compound & space group & method & cell volume per atom [Å³/atom] \\
\hline
Li$_5$NI$_2$ & Immm & PET-OMAD-S (machine-learned potential) & 19.7 \\
ordered In$_{0.5}$Ga$_{0.5}$S & R3m & rVV10 & 24.7 \\
BaSrZnTeO6 & Cm & GGA-PBEsol & 13.0 \\
K2CdSiSe4 & I-42m & PET-OMAD-S (machine-learned potential) & 31.4 \\